We ran LDA on the CuPt-ordered GaP0.5As0.5 (11-20) surface (5.9 Å film) and found that its theoretical band gap is 0.22 eV. When bulk GaP0.5As0.5 (alloy, F-43m) is measured, the band gap is 2.05 eV.